[r²SCAN] cadmium aluminum sulfide CdAl2S4 [I-4], at a pressure of 4 GPa: conduction-band effective mass = 0.33 m₀
[PBE] TiSiC2 [P63mc]: conduction-band effective mass = 0.37 m₀
[LDA] indium gallium nitride InGaN2 [P3m1]: conduction-band effective mass = 0.07 m₀
[GLLB-SC] yttrium scandium oxide YScO3 [P63/mmc], uniaxial strain ε = +0.8% along [1-100]: conduction-band effective mass = 1.01 m₀
[rev-vdW-DF2] MgBaNa2PNO8 [P3]: conduction-band effective mass = 0.57 m₀
[PBEsol] vanadium cobalt silicide VCoSi [F-43m], -3% biaxial strain parallel to (001), zero out-of-plane strain: conduction-band effective mass = 0.24 m₀
[r²SCAN] smithsonite (ZnCO3) [R-3c]: conduction-band effective mass = 0.69 m₀
[PBE] Sc2YAlO6 [R3] (remark: doubtful): conduction-band effective mass = 3.27 m₀
[r2SCAN+D3(BJ)] magnesium cadmium zinc oxide Mg2CdZn3O6 [Cm], uniaxial strain ε = -1.5% along [001]: conduction-band effective mass = 0.25 m₀
[vdW-DF-cx] copper indium aluminum oxide Cu2InAlO4 [C2/m]: conduction-band effective mass = 0.48 m₀
[PBE] CuLaOTe [P4/nmm]: conduction-band effective mass = 0.47 m₀
[PBEsol] BaCaSn2O6 [P4/mmm]: conduction-band effective mass = 0.19 m₀
[SCAN] cubic PbRbBr3 [Pm-3m], at a pressure of 4 GPa: conduction-band effective mass = 0.16 m₀
[PBEsol] Si3GeO8 [C2/m]: conduction-band effective mass = 0.46 m₀
[revPBE+D3(BJ)] Li4PCl [R-3m], biaxial ε_∥ = +2%, (0001) plane: conduction-band effective mass = 0.37 m₀
[LDA] GeSb2S4 [R3m], uniaxial strain ε = -0.5% along [0001] (remark: doubtful: the gap is so narrow that the bands may be inverted): conduction-band effective mass = 0.15 m₀
[PBE+D3(BJ)] In8Te2Se5S, isolated sheet, uniaxial strain of +3% in the sheet plane, transverse to the shortest primitive vector: conduction-band effective mass = 0.17 m₀
[r²SCAN] Sn2GeSi3N8 [Pm], uniaxial strain ε = -1.2% along [001]: conduction-band effective mass = 0.35 m₀
[PBE+U+D3] CuBiC2O6 [R-3] (remark: doubtful): conduction-band effective mass = 1.61 m₀
[PBE] SnSi7C8 [R3m], biaxial ε_∥ = +0.5%, (0001) plane: conduction-band effective mass = 0.44 m₀
[LDA] scandium aluminum oxide ScAl3O6 [R3]: conduction-band effective mass = 2.43 m₀
[GFN1-xTB (tight binding)] zirconium titanium oxide ZrTi3O8 [P-4m2], at a pressure of 12 GPa: conduction-band effective mass = 1.11 m₀
[r²SCAN] rock salt BaS, biaxial ε_∥ = +1%, (001) plane (remark: doubtful): conduction-band effective mass = 0.44 m₀
[r²SCAN] K3Sb2Cl9 [P321]: conduction-band effective mass = 0.97 m₀
[PBE] strontium aluminum titanium oxide SrAl2TiO6 [P4/mmm], fixed SrAl2ZrO6 cell: conduction-band effective mass = 0.96 m₀
[PW91] α-quartz SiO2 [P3121], +2.4% biaxial strain in the (0001) plane, other dimensions held: conduction-band effective mass = 0.75 m₀; vs lab value: SiO2 (amorphous): electron mass = 0.5 m_e (film, tunnelling effective mass, thermally grown thin oxide, Fowler-Nordheim tunnelling)
[r2SCAN+D3(BJ)] indium gallium selenide InGa3Se4 [Cm], biaxial ε_∥ = +1.6%, (100) plane: conduction-band effective mass = 0.12 m₀
[PBE] hexagonal BN: conduction-band effective mass = 0.53 m₀
[LDA+U] zinc tin oxide ZnSnO2 [I4mm]: conduction-band effective mass = 0.25 m₀
[GLLB-SC] cadmium zinc sulfide CdZn5S6 [P3m1], at a pressure of 1.5 GPa: conduction-band effective mass = 0.21 m₀
[PBE] zinc indium aluminum oxide Zn2InAl3O8 [Cm], uniaxial strain ε = +1% along [100]: conduction-band effective mass = 0.28 m₀
[PBE+D3] alpha-Ga4GeO8: conduction-band effective mass = 0.26 m₀